First-principles data

At the r²SCAN level, Ti2FePd (Fm-3m) shows a density of 7.25 g/cm³, an energy above competing phases of 86 meV/atom, a cohesive energy of 4.84 eV/atom and a states at Fermi level of 1.21 per eV per atom.